TS(VOCl3 + HI → V(OH)Cl3I, gas-phase addition), S = 0 pathway | ωB97X-D3(BJ) | H-I distance (breaking bond) 1.95 Å | H-I Mayer bond order (breaking bond) 0.42 | V-I distance (forming bond) 2.98 Å | V-I Mayer bond order (forming bond) 0.65 | H-O distance (forming bond) 1.15 Å | H-O Mayer bond order (forming bond) 0.49
TS for gas-phase protolytic ligand exchange between TaI5 and CH3CH(CH3)OH forming Ta(CH3CH(CH3)O)I4 with release of HI, S = 0 pathway | ωB97X-D3(BJ) | H-I distance (forming bond) 1.74 Å | H-I Mayer bond order (forming bond) 0.72
MoOCl3 + HI → Mo(OH)Cl3I (addition, gas phase) | ωB97X-D3(BJ) | H-I distance (broken bond, in the product) 4.20 Å | H-I Mayer bond order (broken bond, in the product) 0.00 | Mo-I distance (new bond in the product) 2.55 Å | Mo-I Mayer bond order (new bond in the product) 1.27 | H-O distance (new bond in the product) 0.97 Å | H-O Mayer bond order (new bond in the product) 0.92